Calculated properties

## Cd₂Zn₃S₂Se₃ (space group Imm2)
HSE results
volume: 24.0 Å³ per atom

## MgZnSiAl2 (space group I4mm), +3% uniaxial strain along [110]
TASK results
density of states within about 0.2 eV of the Fermi level: 0.266 states/eV per atom

## TaSn₃SSe₇ (space group P3m1)
rVV10 results
bulk modulus: 36 GPa

## W₂CoIr (space group Pmma), biaxially strained by -2.25% in the (010) plane
LDA results
calculated band gap: 0.00 eV

## CoGaAl₂ (space group Cmcm), biaxially strained by -1% in the (010) plane
r²SCAN+rVV10 results
volume: 13.5 Å³ per atom

## C10H9NO2 (space group P21), at 1 GPa
rVV10 results
lowest optical phonon at the zone centre (negative if imaginary): 47.12 cm⁻¹

## Nb₅Ag (space group Cmmm)
TASK results
density of states within about 0.2 eV of the Fermi level: 0.851 states/eV per atom

## TiW₂S₂Se₄ (space group P3m1)
vdW-DF3-opt1 results
density of states within about 0.2 eV of the Fermi level: 0.283 states/eV per atom